Computed values

Rb2GeSe2O8 [R-3m] by DFT-PBEsol → formation energy -1.1 eV/atom
BaZnC2O6 [R-3m] by r2SCAN-L (remark: doubtful: it includes the strain energy of another functional's geometry) → formation energy -1.9 eV/atom
NpPt2Ge2 [I4/mmm] by DFT (r2SCAN) (remark: not the ground state; doubtful: it relaxed to a cell whose proportions differ from the given one's by over 8%) → formation energy -0.7 eV/atom
Sc2AsSb [R-3m] by DFT-PBEsol → formation energy -1.2 eV/atom
LaPdP [P6_3/mmc] by PET-OMAD-S (machine-learned potential) → formation energy -1.4 eV/atom
La2Ni3MnSn4 [P-4m2] by hybrid DFT (HSE06) (remark: not the ground state) → formation energy -0.6 eV/atom
BaSrAl4Se4Te4 [C222] by hybrid DFT (HSE06) → formation energy -1.2 eV/atom
NaBaTiBiO6 [F-43m] by MACE-MPA-0 (machine-learned potential) → formation energy -2.2 eV/atom
SrGeZnSb2 [Cmc2_1] by PET-MAD-S 1.6 (machine-learned potential) → formation energy -0.4 eV/atom
Na2NbVS4 [P-6m2] by DFT-PBEsol → formation energy -1.2 eV/atom
LaCuO3 [Pm-3m] by vdW-DF-cx → formation energy -2.2 eV/atom
C5H8Cl8V2O5 [P2_1/c] by rVV10 → formation energy -0.9 eV/atom